DFT results

Na2Nb2Se3S in P3m1, #156, neutral missing sulfur atom (v_S), periodic cell with 32 atoms
functional: PBEsol+DMFT
largest long-lived d-shell local moment in the paramagnetic state: 0.061 μ_B
maximum instantaneous local moment of a d shell: 1.719 μ_B

Sc2Co3Ga in P63/mmc, #194, (10-10) surface, d_slab = 4.3 Å
functional: HISS
work function: 3.3 eV

Ba5AgZn4 in P4/mmm, #123, (101) surface, d_slab = 11.8 Å
functional: HSE06
work function: 2.7 eV

LaYIrZn in F-43m, #216, lutetium at the lanthanum position (Lu_La), 1 out of 8
functional: HSE06
electronic density of states near the Fermi level (within about 0.4 eV): 0.449 states/eV per atom

ScBiTe3, neutral Sc vacancy in a sheet, 35-atom cell
functional: r2SCAN
total magnetization of the cell: 3 μ_B
maximum site-projected spin moment: 0.481 μ_B

Ba3WO6 in C2/m, (010) surface, 9.1 Å film
functional: HSE12
remark: doubtful: it includes the strain energy of another functional's geometry
surface energy σ: 0.9 J m⁻²

In2GaAs3 in P21, #4
functional: r2SCAN
calculated largest spacing between adjacent energy levels near the Fermi level: 0.299 eV
calculated highest occupied to lowest unoccupied eigenvalue gap: 0.299 eV

YScAgZn in F-43m, #216, (110) surface, d_slab = 9.8 Å
functional: r2SCAN
mean NN distance: 2.878 Å
extent of the slab's atomic coordinates along the surface normal: 7.794 Å
shortest interatomic distance: 2.846 Å

Cd7SnS2Se6 in Cm, #8
functional: HSE06
calculated highest occupied to lowest unoccupied eigenvalue gap: 0.000 eV

Hf3ZrBi2As2 in P3m1, #156
functional: r²SCAN+SOC
electronic density of states near the Fermi level (within about 0.4 eV): 0.288 states/eV per atom

YInSe2 in R3m, (11-20) surface, 4.0 Å film
functional: LDA
calculated band gap Eg: 1.9 eV

Rh7Co2 in P-31m, #162, neutral missing cobalt atom (v_Co), periodic cell with 27 atoms
functional: r²SCAN+rVV10
remark: not the ground state
electronic density of states near the Fermi level (within about 0.4 eV): 1.268 states/eV per atom
degree of spin polarisation around EF: -5.25 %
total magnetization of the cell: 20.97 μ_B
maximum site-projected spin moment: 2.277 μ_B